First-principles data

| Compound | System | Method | Remark | Energy of the slab's lowest unoccupied state relative to the vacuum level after reaction and removal of any gas-phase product [eV] |
|---|---|---|---|---|
| Si(100)-(2×1), with one OH and one H on each dimer, and every OH on the same side of the row | reaction O-H* + SiH2Cl2 → O-SiH2Cl* + HCl (first ligand exchange), 1.18 nm² cell | HSE06-D3(BJ)//r2SCAN+rVV10 | its k-points omit Γ, so the gap may be too wide | -3.31 |